[rev-vdW-DF2] the reaction HfBr* + H* → Hf* + HBr* on Si-terminated HfSi(210) (axes b < c < a) (remark: this method puts whole depositions too far uphill): ΔEr (each adsorbed species calculated separately) = 2.43 eV
[GGA-PBEsol] hydroxylated alpha-Al2O3 (0001) carrying 15.3 × 10¹⁴ bridging OH/cm², band of the symmetric Hf-O stretch of O bonded to two Al and Hf (mixed with the Al-O stretch of O bonded to two Al and Hf; skeletal bend at Al bonded to six O; one mode per cell) at the reacting site after the step O-H* + O-Hf(OH)3* → (O)2Hf(OH)2* + H2O (earlier: HfCl4 binds at O-H and loses Cl as HCl, then H2O replaces the grafted group's Cl with OH, releasing HCl (three times)), simulation cell of 1.4 nm² (remark: not checked against measurements; the product may have lower forms; rough, from few k-points): infrared intensity per cell, sum of the two in-plane polarizations = 180 km/mol
[HSE06] 4H-SiC (space group P63mc), S on C's site next to a vacancy of Si, 4H polytype, charge +1, spin 3/2, on the hexagonal site of Si and the quasi-cubic site of C, about Cs symmetry, nucleus: Si with 4 C at 1.85 to 1.90 Å, 1.85 Å from the atom with the most spin, mean of 2 alike (remark: a state with opposed spins is lower; the ground state is unsure; the isotropic part lacks core polarization): isotropic HFCC of ²⁹Si = 10.8 MHz, ²⁹Si anisotropic hyperfine parameter b (with A∥ = a + 2b) = -0.17 MHz
[harmonic transition-state theory on optB88-vdW//rev-vdW-DF2] reaction HfHCp(NH)Cl* → HfHCp(NH)* + Cl* on Hf/N-terminated HfN(100) (remark: the same calculation in rev-vdW-DF2 missed its lab check on barriers): decadic logarithm of the forward rate coefficient in s⁻¹ at 200 °C = 10.0, decadic logarithm of the forward rate coefficient in s⁻¹ at 300 °C = 10.4, decadic logarithm of the forward rate coefficient in s⁻¹ at 400 °C = 10.7, log10(k_rev/s⁻¹) at 300 °C, per site at unit coverages = 9.5
[PBE0-D3(BJ)/SMD//B3LYP-D4] Ge-N cleavage by aqueous HF2⁻ etchant on surface-oxidized Ge nitride (surface cluster model GeF3-NH2), 3 additional explicit water molecules, 1 M etchant, associative mechanism (remark: this method missed its lab check): Gibbs energy of the fourth transition state relative to the separated reactants, Ge-F forms and H transfer, 25 °C = -29.6 kJ mol⁻¹, ΔG of adduct intermediate IM4 with respect to the separate reactants at 25 °C = -91.0 kJ mol⁻¹, free energy of TS5 (Ge-N bond breaking) at 25 °C with respect to the separated reactants = -22.5 kJ mol⁻¹, free energy of the product complex with respect to the isolated reactants at 25 °C = -108.4 kJ mol⁻¹
[HSE06 on r2SCAN geometries] amorphous InGaZnO4, Ga atom (bonded to 4 O; 3.90 Å from the defect) at an O vacancy holding one H (charge -1; as H on metal; the missing O was bonded to 2 Ga and 1 Zn; nearest metals Ga at 1.5 Å, Ga at 1.5 Å, Zn at 2.0 Å, Zn at 3.8 Å and In at 3.8 Å) (remark: such values missed their lab check; a learned potential made the glass; metals trap two of the electrons, and in HSE06 such forms are almost never as stable as charge +1): ⁷¹Ga NMR quadrupolar coupling parameter C_Q = -8.5 MHz
[r2SCAN + one-dimensional multiphonon theory with HSE06 coupling] MgO (space group Fm-3m), vacancy of Mg, net spin 3 μB at charge +1 and 2 μB at charge 0 (remark: one charge would lose its carrier to a band; depends on the cell's size; such values missed their lab check badly, and real capture can be far faster): direct multiphonon hole capture cross-section at 300 K, charge state 0 = 1.5e-18 cm²
[ωB97M-V//ωB97X-D3(BJ)] gaseous MoF5(hmds), name: (bis(trimethylsilyl)amido)pentafluoromolybdenum (remark: not checked against measurements): IE_v = 10.24 eV, E(neutral) − E(anion) with both at the neutral equilibrium geometry = 3.07 eV, AEA = 3.71 eV
[rev-vdW-DF2] CCCHC(O)CO adsorbate on Rh(100) (remark: this method missed its lab check): formation energy referenced to gas-phase CH4, H2O and H2 = 6.40 eV
[LAK on r2SCAN geometries] InSb (F-43m) with S on 6.25% of the Sb sites (9.0×10²⁰ cm⁻³), periodic array of neutral dopants, at the undoped r2SCAN+rVV10 lattice, no spin-orbit coupling (remark: not checked against measurements): VBM shift upon doping, with host-core alignment = -0.134 eV, unfolded weight at the valence band edge Ev = 91 %, percentage contribution of sulfur to the valence band maximum (VBM) = 1.6 %, shift of the conduction band minimum on doping, referenced to the host atomic cores = -0.364 eV, unfolded weight at the conduction band edge Ec = 88 %, S-projected weight of the conduction-band edge = 3.1 %
[HSE06 on r2SCAN geometries] a-InGaZnO (In:Ga:Zn = 2:3:1), Ga atom (bonded to 4 O at 1.84 to 1.88 Å) (the higher in coupling of 2 such), non-defective cell, melt-quench realization 7 (remark: such values missed their lab check; a learned potential made the glass): ⁷¹Ga NMR quadrupolar coupling parameter C_Q = -13.7 MHz
[r2SCAN ΔSCF] a-In-Zn-O (cation ratio In:Zn = 1:1), In atom (with a share of the trapped electrons; neighbours O at 2.12, 2.23, 2.36 and 2.39 Å; nearest metal Zn at 2.63 Å; 1.79 Å from the defect) at an O vacancy with one H 4.1 Å away (charge -1; as H on metal; the missing O was bonded to 2 In and 2 Zn; the metals nearest to the vacant site are Zn at 1.6 Å, In at 1.8 Å, In at 2.5 Å, In at 3.1 Å and Zn at 3.3 Å) (remark: not checked against measurements; a learned potential made the glass; metals trap two of the electrons, and in HSE06 such forms are almost never as stable as charge +1; without the cell's charged background, about 0.2 eV higher per unit of positive charge): core-electron binding energy shift ΔCEBE of In 3d from the In mean in the defect-free film = -0.08 eV
[r2SCAN+rVV10] adsorbate-free Ge(001)-(2×1), reaction Ga(C2H5)3(g) → Ga(C2H5)2* + C2H5* (dissociative adsorption; the two halves go to the two atoms of one dimer) at whichever two nearby dimer atoms give the lowest path (bare Ge and bare Ge), surface supercell of 2.56 nm²: zero-point vibrational contribution to ΔE_ads in the pre-reaction state = -0.02 eV, ZPE correction to the reaction energy, separated reactants → product = 0.03 eV
[HISS] an O vacancy near the interface of amorphous La2O3 on amorphous HfO2, 5.2 Å into the amorphous HfO2 from interface 2, at a site bonded to 3 Hf (remark: one site in one model; a metastable level in HSE06; the glass itself may hold the carrier; includes a wider rearrangement of the stack; not converged with the cell's size; a lower structure may be missing; the same calculation in HSE06 missed its lab check): (+2/+1) charge transition level above the VBM of amorphous La2O3 = 4.38 eV
[transition-state theory on PBEsol] one adsorbed Sn atom on an Pd(111) substrate (remark: the same calculation in r2SCAN+rVV10 missed its lab check on barriers; only a scale, as the barrier is under 3 kT): hopping rate per path in the easiest direction at 400 °C = 1.7e+11 s⁻¹
[harmonic transition-state theory on rev-vdW-DF2] dissociation of adsorbed Si3H8 into adsorbed SiH3SiH2 and SiH3 on Ni/Si-terminated NiSi(010) (lattice parameters b < a < c) (remark: this method missed its lab check on barriers; a pose with a barely broken bond is lower): log10(k_rev/s⁻¹) at 300 °C, per site at unit coverages = -1.3
[binary-encounter-Bethe (BEB) theory on G0W0 levels//ωB97X-D3(BJ)] gaseous GeCl2(SMe2), name: dichloro(dimethyl sulfide)germanium (remark: this method missed its lab check): maximum total ionisation cross section by electron impact = 21.2 Å²
[RPBE on r2SCAN geometries] RuSi (space group Pm-3m), W_Ru (remark: not checked against measurements; may not be converged with the cell's size): defect formation energy of dissolved W, chemical potentials fixed by bulk W and bulk Ru = 1.41 eV
[PBEsol on HSE06 geometries] baddeleyite-type HfO2, Vac_Hf-S_O complex, charge -1, spin 1/2, on the O site with 3 Hf at a mean 2.08 Å, about C1 symmetry, nucleus: O with 3 Hf at 2.05 to 2.10 Å, 2.76 Å from the atom with the most spin (remark: this charge is never the stable one): isotropic hyperfine parameter a for ¹⁷O = -7.02 MHz, ¹⁷O anisotropic hfi parameter (A∥ − a)/2 = -2.19 MHz, eQV_zz/h at the ¹⁷O nucleus = 1.24 MHz, net spin within the atom's Voronoi cell = 0.016 electrons
[rev-vdW-DF2] reaction Ir(C2H4)2(Cp)* → Ir(C2H4)(Cp)* + C2H4* on Ir(211) precovered with 4.4 CO per nm², A = 1.82 nm² (remark: this method puts whole depositions too far uphill; an adsorbate's ring lies on the surface, and has nearly left its metal): ΔEr (each adsorbed species calculated separately) = -1.11 eV
[HSE06] HfSiO4 (space group I41/amd), Ti on Hf's site next to a vacancy of Hf, charge -1, spin 1/2, about C1 symmetry, nucleus: O with 1 Si at 1.63 Å and 2 Hf at 2.11 to 2.33 Å, 2.69 Å from the atom with the most spin (remark: this charge is never the stable one): ¹⁷O A-tensor eigenvalue of smallest magnitude = -1.19 MHz, principal component of A(¹⁷O) with the second-largest magnitude = -1.34 MHz, largest-magnitude principal value of the ¹⁷O hyperfine tensor = -22.6 MHz, core-polarization contribution to the ¹⁷O isotropic hyperfine coupling constant = 5.63 MHz
[r²SCAN] a-In-Ga-O (cation ratio In:Ga = 3:1), O atom (bonded to 3 In and 1 Ga; 3.41 Å from the defect) at interstitial H (charge -1; as a hydroxyl; nearest metals In at 2.5 Å, In at 2.5 Å, In at 2.8 Å, In at 3.0 Å and In at 3.3 Å) (remark: such values missed their lab check; a learned potential made the glass; it may ionize in a larger cell; metals trap two of the electrons, and in HSE06 such forms are almost never as stable as charge +1; includes a lasting rearrangement of the glass): ¹⁷O C_Q = 2.37 MHz, quadrupolar asymmetry parameter ηQ = 0.44
[r²SCAN] Ru (space group Fm-3m), [221] tensile deformation with full transverse and shear relaxation (remark: not checked against measurements; in r2SCAN an instability sets in before the peak): engineering tensile strain at peak stress = 15 %
[r2SCAN on r2SCAN+rVV10 geometries] unfunctionalized (10-10) face of ZnO in the wurtzite structure, surface O atom (bonded to 3 Zn, and to Al of the adsorbate; 0.1 Å above the adsorbate-free surface's top heavy atom; O-Zn 2.00 to 2.12 Å, O-adsorbate Al 1.81 Å) beside the adsorbed product of the step AlMe2(OiPr) → AlMe(OiPr)* + Me*, coverage = 0.75/nm2 (remark: the product may have lower forms): Bader atomic charge q(O) in the electronic ground state = -1.43 e, Bader charge of O with the core hole (hole charge included) = -0.88 e
[r²SCAN] bismuth-doped Si3Ge (P-4m2) containing 1.9×10²⁰ cm⁻³ of substitutional Bi_Si (0.521% of that sublattice), ordered alloy host, neutral dopants in a periodic supercell, site with 2 Si and 2 Ge neighbors, lattice fixed at undoped r2SCAN values, C2v site, without spin-orbit coupling (remark: not checked against measurements; another form is close in energy, and other methods may prefer it; the sampled k-points may miss some valleys): EF − EC = 0.213 eV
[r2SCAN+rVV10] initially bare rutile SnO2(110), after replacing 2.3 O per nm² by S, cell area 1.29 nm² (remark: sensitive to the slab's thickness): VBM of the upper half of the slab vs. vacuum = -7.17 eV, lowest empty level of the top half of the slab, measured from vacuum = -6.45 eV
[rev-vdW-DF2] Co(CO)3(NO) adsorbed on Al/Co-terminated CoAl(110) precovered with 14.3 Al per nm², 0.91 nm² cell (remark: this method missed its lab check on clean surfaces; the surface itself rearranges; the layer rearranges into a lower form than its reference; an adsorbed state may be short-lived): adsorption energy (negative values indicate binding) = -2.87 eV, change in adsorption energy relative to the clean surface (positive = weaker binding) = -0.02 eV
[r²SCAN] InAs (space group F-43m), compressed along the [100] axis, cell otherwise free to relax: ΔV/V0 at a compressive strain of 0.8% = -0.2 %, ΔV/V0 at a compressive strain of 2% = -0.6 %, ΔV/V0 at a compressive strain of 4% = -1.1 %, ΔV/V0 at a compressive strain of 6% = -1.7 %, ΔV/V0 at a compressive strain of 8% = -2.2 %, ΔV/V0 at a compressive strain of 10% = -2.8 %
[r²SCAN] monoclinic ZrO2 (space group P21/c), Ge on Zr's site next to La on Zr's site, charge -1: Bader charge of one O atom 3.2 Å from the defect center (lower value of the 2 types at that distance) = -1.35 e, Bader charge on a single O atom at 3.2 Å from the defect centre, the higher of 2 distinct values there = -1.29 e, Bader partial charge q on one oxygen atom lying 3.3 Å from the defect center = -1.30 e, avg. Bader charge (2 O sites, 3.4 Å from defect center) = -1.31 e, Bader partial charge q on one oxygen atom lying 3.8 Å from the defect center = -1.34 e, Bader partial charge q on one oxygen atom lying 4.0 Å from the defect center = -1.36 e
[DD-PBE0 on HSE06 geometries] α-quartz SiO2, S_O-Hf_Si complex, charge +1, spin 1/2, about C1 symmetry, nucleus: Hf with 5 O at 1.89 to 2.54 Å and 1 S at 2.74 Å, part of the defect, 2.74 Å from the atom with the most spin (remark: the isotropic part lacks core polarization): Hf-177 isotropic HFCC = -16.3 MHz, dipolar ¹⁷⁷Hf hyperfine coupling constant T (A∥ = a_iso + 2T) = -0.43 MHz
[PBEsol on r2SCAN geometries] Be at an Ta site in a-Ni50Ta50, arithmetic mean over sites (remark: not checked against measurements; a learned potential made the glass; some hops differ from the host atom's; only 2 sites gave a value; sites were chosen for an easy hop of the host's atom): binding energy of the solute–V_Ta pair at neighbouring sites (positive = bound) = -0.42 eV
[PBEsol ΔSCF on r2SCAN+rVV10 geometries] clean GaN(10-10), C atom (bonded to 2 H, C and Al; one of 2 alike) of intact adsorbed AlEt3, coverage = 1.01/nm2 (remark: not checked against measurements; at best metastable, as a reacted form is lower): ΔBE(C 1s) vs. C bonded to 2 H, C and Al in AlEt3(g) = -0.83 eV